transition-state theory on ωB97M-V//r²SCAN+rVV10 predicts that the reaction PhSH → SPh* + H* (by S-H scission, opening one of the surface's Si-O bonds; PhSH = benzenethiol) on methylated a-SiO2 (SiOCH model) with 2.8 Si-CH3 and 1.4 OH per nm² (1.45 nm² cell, gas at 10 Pa) (remark: r2SCAN+rVV10 missed its lab check on sticking probabilities; one patch of a glass that a learned potential made; the saddle may be that of another motion; the slab may have a lower form; with estimated vibrations) has a log10 of the net rate per site in s⁻¹ at 150 °C, ignoring competing reactions of -18.4, a log10 of the net rate per site in s⁻¹ at 250 °C, ignoring competing reactions of -15.1, a log10 of the net rate per site in s⁻¹ at 350 °C, ignoring competing reactions of -12.8 and a log10 of the net rate per site in s⁻¹ at 450 °C, ignoring competing reactions of -11.2.